DFT results

CaRhIn4 (Pmma, #51) was studied in r2SCAN meta-GGA, where its density equals 7.24 g/cm^3, its formation energy ΔEcp relative to the most competing phases equals -6 meV per atom, its cohesive energy Ec equals 3.38 eV atom⁻¹ and its DOS at EF equals 0.21 per eV per atom.
Within r2SCAN meta-GGA, WPd12 (Im-3, #204) is found to have a density of 12.03 g/cm^3, a formation energy ΔEcp relative to the most competing phases of 69 meV per atom, a cohesive energy Ec of 4.40 eV atom⁻¹ and a DOS at EF of 0.76 per eV per atom.
Sc2SiS (I4_1/amd, #141) was studied in r2SCAN meta-GGA, where its density equals 3.25 g/cm^3, its cohesive energy Ec equals 5.36 eV atom⁻¹ and its DOS at EF equals 0.175 per eV per atom.
NiTiTeO6 (P-31c, #163) was studied in r2SCAN+U, where its density equals 5.56 g/cm^3 and its formation energy ΔEcp relative to the most competing phases equals 56 meV per atom.
Within r2SCAN meta-GGA, Ni5Ge (Cmme, #67) is found to have a density of 9.32 g/cm^3, a formation energy ΔEcp relative to the most competing phases of 41 meV per atom, a cohesive energy Ec of 4.65 eV atom⁻¹ and a DOS at EF of 0.95 per eV per atom.
TlSc(SO4)2 (P-3m1, #164) was studied in r2SCAN+rVV10, where its density equals 3.96 g/cm^3, its formation energy ΔEcp relative to the most competing phases equals 12 meV per atom and its cohesive energy Ec equals 4.99 eV atom⁻¹.
Within r2SCAN meta-GGA, Zr5Al (Cmmm, #65) is found to have a density of 6.12 g/cm^3, a formation energy ΔEcp relative to the most competing phases of 37 meV per atom, a cohesive energy Ec of 5.51 eV atom⁻¹ and a DOS at EF of 1.12 per eV per atom.
MnCo5Ga2 (I4/mmm) was studied in r2SCAN+rVV10, where its density equals 8.83 g/cm^3, its formation energy ΔEcp relative to the most competing phases equals 28 meV per atom, its cohesive energy Ec equals 4.44 eV atom⁻¹ and its DOS at EF equals 0.26 per eV per atom.
Within r2SCANh, ordered In0.5Ga0.5O (R-3m, #166) is found to have a density of 7.20 g/cm^3 and a formation energy ΔEcp relative to the most competing phases of 53 meV per atom.
Within r2SCAN meta-GGA, ordered Cd0.25Zn0.75S (I-42m, #121) is found to have a density of 4.34 g/cm^3, a formation energy ΔEcp relative to the most competing phases of 11 meV per atom and a cohesive energy Ec of 3.09 eV atom⁻¹.
Within r2SCAN meta-GGA, As4Se3 (Pnma, #62) is found to have a density of 4.08 g/cm^3, a formation energy ΔEcp relative to the most competing phases of 2 meV per atom and a cohesive energy Ec of 2.82 eV atom⁻¹.
Within r2SCAN+U, NaMn3(CO3)4 (R32, #155) is found to have a density of 3.32 g/cm^3, a formation energy ΔEcp relative to the most competing phases of 19 meV per atom and a DOS at EF of 0.25 per eV per atom.
Within r2SCAN+rVV10, Ruddlesden-Popper Ba4Zr3S10 (I4/mmm, #139) is found to have a density of 4.26 g/cm^3, a formation energy ΔEcp relative to the most competing phases of 13 meV per atom and a cohesive energy Ec of 5.56 eV atom⁻¹.
Ti10O13 (C2/m, #12) was studied in r2SCAN meta-GGA, where its density equals 4.98 g/cm^3, its formation energy ΔEcp relative to the most competing phases equals 43 meV per atom, its cohesive energy Ec equals 6.64 eV atom⁻¹ and its DOS at EF equals 0.35 per eV per atom.
LiFeP (P4/nmm, #129) was studied in r2SCAN meta-GGA, where its density equals 3.96 g/cm^3, its formation energy ΔEcp relative to the most competing phases equals 20 meV per atom and its DOS at EF equals 0.41 per eV per atom.
Within r2SCAN meta-GGA, TlCu2TaS4 (Ama2, #40) is found to have a density of 5.65 g/cm^3, a formation energy ΔEcp relative to the most competing phases of 0 meV per atom and a cohesive energy Ec of 4.47 eV atom⁻¹.
When Li3PO4 (Pmn21) is measured, the density is 2.478 g/cm³ (lithiophosphate). β-Li3PO4 was studied in r2SCAN+rVV10, where its density equals 2.54 g/cm^3, its formation energy ΔEcp relative to the most competing phases equals -155 meV per atom and its cohesive energy Ec equals 5.09 eV atom⁻¹.
Within r2SCAN meta-GGA, Ca2Pt2Ga (C2/c, #15) is found to have a density of 8.51 g/cm^3, a formation energy ΔEcp relative to the most competing phases of -59 meV per atom, a cohesive energy Ec of 4.72 eV atom⁻¹ and a DOS at EF of 0.30 per eV per atom.
When BiIrS (P213) is measured, the density is 12.41 g/cm³ (pyrite type, 298 K, ordered, X-ray density). BiIrS (P213) was studied in r2SCAN+rVV10, where its density equals 12.30 g/cm^3, its formation energy ΔEcp relative to the most competing phases equals -44 meV per atom and its cohesive energy Ec equals 4.77 eV atom⁻¹.
La4Bi3Te (I4/mmm) was studied in r2SCAN meta-GGA, where its density equals 7.50 g/cm^3, its formation energy ΔEcp relative to the most competing phases equals -1 meV per atom, its cohesive energy Ec equals 4.57 eV atom⁻¹ and its DOS at EF equals 0.31 per eV per atom.
double perovskite Pb2MgTeO6 (Fm-3m, #225) was studied in r2SCAN meta-GGA, where its density equals 8.64 g/cm^3, its formation energy ΔEcp relative to the most competing phases equals 6 meV per atom and its cohesive energy Ec equals 4.28 eV atom⁻¹.
La5SbTe4 (I4/mmm, #139) was studied in r2SCAN+rVV10, where its density equals 6.49 g/cm^3, its formation energy ΔEcp relative to the most competing phases equals 6 meV per atom, its cohesive energy Ec equals 5.19 eV atom⁻¹ and its DOS at EF equals 0.62 per eV per atom.
Within r2SCAN meta-GGA, Sc3InO2 (Pmmn, #59) is found to have a density of 4.34 g/cm^3, a formation energy ΔEcp relative to the most competing phases of 74 meV per atom, a cohesive energy Ec of 5.66 eV atom⁻¹ and a DOS at EF of 0.32 per eV per atom.
KAg2TaSe4 (Ama2, #40) was studied in r2SCAN+rVV10, where its density equals 5.35 g/cm^3, its formation energy ΔEcp relative to the most competing phases equals 18 meV per atom and its cohesive energy Ec equals 4.03 eV atom⁻¹.